{"compound": "pristine ruthenium (0001) substrate", "system": "C atom (in C2H5Zn; bonded to 2 H, C and Zn) of the adsorbed product of the step ZnEt2 → ZnEt* + Et*, coverage 0.99 per nm²", "method": "r2SCAN ΔSCF on r2SCAN+rVV10 geometries", "remark": "not checked against measurements; the product may have lower forms", "initial-state part of the C 1s shift (relative to C bonded to 2 H, C and Zn in gaseous ZnEt2, after adding the adsorbate-free surface's work function) [eV]": 0.67}